| Crystal | Case | Theory | Remark | Photon energy of vertical emission on electron capture at charge 0, if radiative [eV] | Vertical excitation energy from the defect level to the CBM, initial charge state -1 [eV] | E$_{em}$ for hole capture at q = -1 (vertical, if radiative) [eV] | Vertical photoionisation energy for hole release from charge state 0 [eV] |
|---|---|---|---|---|---|---|---|
| corundum (Al$_{2}$O$_{3}$) | aluminum-site niobium, M$_{tot}$ = 2 μ_B at q = 0, M$_{tot}$ = 3 μ_B at q = -1 | DD-r²SCAN | such values missed their lab check | 1.84 | 4.14 | 6.01 | 8.31 |